Calculated properties

harmonic transition-state theory on r2SCAN+rVV10//rev-vdW-DF2 run on the reaction C2H5* → C2H4* + H* on Ru(10-15) (remark: the same calculation in rev-vdW-DF2 missed its lab check on barriers) finished: decadic logarithm of the forward rate coefficient in s⁻¹ at 200 °C = 12.9, decadic logarithm of the forward rate coefficient in s⁻¹ at 300 °C = 12.9, decadic logarithm of the forward rate coefficient in s⁻¹ at 400 °C = 13.0, log10(k_rev/s⁻¹) at 300 °C, per site at unit coverages = 7.1
harmonic transition-state theory on RPBE//rev-vdW-DF2 run on loss of one Cl atom from adsorbed AlClF₂ to the Al/Ir-terminated IrAl(110) surface, leaving AlF₂* and Cl* (remark: an earlier saddle may be higher) finished: decadic logarithm of the forward rate coefficient in s⁻¹ at 200 °C = 6.9, decadic logarithm of the forward rate coefficient in s⁻¹ at 300 °C = 7.9, decadic logarithm of the forward rate coefficient in s⁻¹ at 400 °C = 8.6, log10(k_rev/s⁻¹) at 300 °C, per site at unit coverages = 9.0, log10 of the reactive sticking coefficient at 300 °C = 0.0
harmonic transition-state theory on r2SCAN+rVV10//rev-vdW-DF2 run on the reaction MoBr4* + AlH2* → AlH2Br* + MoBr3* on Mo(110) (remark: the same calculation in rev-vdW-DF2 missed its lab check on barriers; the barrier may be far too high, as the path may not begin at the reactant's lowest pose; only an estimate, as no saddle converged; a reactant or product has no intact minimum) finished: log10 of the forward reaction rate per site in s⁻¹ at unit coverages and 200 °C = 8.3, log10 of the forward reaction rate per site in s⁻¹ at unit coverages and 300 °C = 9.0, log10 of the forward reaction rate per site in s⁻¹ at unit coverages and 400 °C = 9.5
harmonic transition-state theory on optB88-vdW//rev-vdW-DF2 run on the reaction Ta(CH3)I4* + H* → TaI4* + CH4* on Al-terminated Al3Ta(110) (remark: the same calculation in rev-vdW-DF2 missed its lab check on barriers) finished: log10 of the forward reaction rate per site in s⁻¹ at unit coverages and 200 °C = 5.2, log10 of the forward reaction rate per site in s⁻¹ at unit coverages and 300 °C = 6.6, log10 of the forward reaction rate per site in s⁻¹ at unit coverages and 400 °C = 7.6, log10(k_rev/s⁻¹) at 300 °C, per site at unit coverages = -8.7
harmonic transition-state theory on rev-vdW-DF2 run on CH₂CH(a) → CH₂C(a) + H(a) on the Si-terminated (101̄2) face of TaSi₂ (remark: this method missed its lab check on barriers) finished: decadic logarithm of the forward rate coefficient in s⁻¹ at 200 °C = 6.0, decadic logarithm of the forward rate coefficient in s⁻¹ at 300 °C = 7.3, decadic logarithm of the forward rate coefficient in s⁻¹ at 400 °C = 8.2, log10(k_rev/s⁻¹) at 300 °C, per site at unit coverages = 5.4
harmonic transition-state theory on rev-vdW-DF2 run on elementary step Al(CH₃)₂* + CoCl₂* → Al(CH₃)₂Cl* + CoCl* on Al/Co-terminated CoAl(110) (remark: this method missed its lab check on barriers; the saddle has no imaginary mode on a rigid slab; close to its periodic image, so may depend on the cell's size; a lower path, on which other bonds change too, may exist; the barrier may be too low, as DFT didn't follow the whole path) finished: log10 of the forward reaction rate per site in s⁻¹ at unit coverages and 200 °C = 7.7, log10 of the forward reaction rate per site in s⁻¹ at unit coverages and 300 °C = 8.4, log10 of the forward reaction rate per site in s⁻¹ at unit coverages and 400 °C = 8.9
harmonic transition-state theory on r2SCAN+rVV10//rev-vdW-DF2 run on SiH₃N(C(CH₃)(NCH(CH₃)₂))(CH(CH₃)₂)* → iPr-amd* + SiH₃* on Co(0001), iPr-amd: N,N'-diisopropylacetamidinate (remark: the same calculation in rev-vdW-DF2 missed its lab check on barriers; the path may rise further; it probably has a faster way to split; only an estimate, as no saddle converged; further bonds break past the saddle) finished: decadic logarithm of the forward rate coefficient in s⁻¹ at 200 °C = 9.0, decadic logarithm of the forward rate coefficient in s⁻¹ at 300 °C = 9.4, decadic logarithm of the forward rate coefficient in s⁻¹ at 400 °C = 9.7, log10(k_rev/s⁻¹) at 300 °C, per site at unit coverages = -10.1, log10 of the reactive sticking coefficient at 300 °C = -2.3
harmonic transition-state theory on rev-vdW-DF2 run on decomposition of adsorbed Ta((CH₃)₃CNH)(NH₂) to adsorbed Ta(NH₂) and (CH₃)₃CNH on the nitrogen-terminated (101̄1) surface of ε-TaN (remark: this method missed its lab check on barriers) finished: decadic logarithm of the forward rate coefficient in s⁻¹ at 200 °C = 5.4, decadic logarithm of the forward rate coefficient in s⁻¹ at 300 °C = 6.8, decadic logarithm of the forward rate coefficient in s⁻¹ at 400 °C = 7.8, log10(k_rev/s⁻¹) at 300 °C, per site at unit coverages = 6.9
harmonic transition-state theory on optB88-vdW//rev-vdW-DF2 run on Ti(CH₃)(NH₃)Cl₃* fragmentation step giving Ti(CH₃)Cl₃* + NH₃* on a TiN(100) slab with an N/Ti mixed termination (remark: the same calculation in rev-vdW-DF2 missed its lab check on barriers; only an estimate, as no saddle converged) finished: decadic logarithm of the forward rate coefficient in s⁻¹ at 200 °C = 7.2, decadic logarithm of the forward rate coefficient in s⁻¹ at 300 °C = 8.5, decadic logarithm of the forward rate coefficient in s⁻¹ at 400 °C = 9.5
harmonic transition-state theory on optB88-vdW//rev-vdW-DF2 run on the reaction CH2* + O* → CH* + OH* on Ni(111) (remark: the same calculation in rev-vdW-DF2 missed its lab check on barriers) finished: log10 of the forward reaction rate per site in s⁻¹ at unit coverages and 200 °C = 1.2, log10 of the forward reaction rate per site in s⁻¹ at unit coverages and 300 °C = 3.3, log10 of the forward reaction rate per site in s⁻¹ at unit coverages and 400 °C = 4.8, log10(k_rev/s⁻¹) at 300 °C, per site at unit coverages = 2.0
harmonic transition-state theory on optB88-vdW//rev-vdW-DF2 run on the reaction CCCC* → CCC* + C* on Ru/Si-terminated CsCl-type RuSi(110) (remark: the same calculation in rev-vdW-DF2 missed its lab check on barriers; the surface itself rearranges) finished: decadic logarithm of the forward rate coefficient in s⁻¹ at 200 °C = -2.2, decadic logarithm of the forward rate coefficient in s⁻¹ at 300 °C = 0.5, decadic logarithm of the forward rate coefficient in s⁻¹ at 400 °C = 2.4, log10(k_rev/s⁻¹) at 300 °C, per site at unit coverages = 2.7
harmonic transition-state theory on r2SCAN+rVV10//rev-vdW-DF2 run on reaction SiH3N(C(CH3)(NCH3))(CH3)* → Me-amd* + SiH3* on Sc/Si-terminated ScSi(010) (axes c < a < b), Me-amd: N,N'-dimethylacetamidinate (remark: the same calculation in rev-vdW-DF2 missed its lab check on barriers; it probably has a faster way to split) finished: decadic logarithm of the forward rate coefficient in s⁻¹ at 200 °C = 11.8, decadic logarithm of the forward rate coefficient in s⁻¹ at 300 °C = 12.1, decadic logarithm of the forward rate coefficient in s⁻¹ at 400 °C = 12.4, log10 of the reactive sticking coefficient at 300 °C = 0.0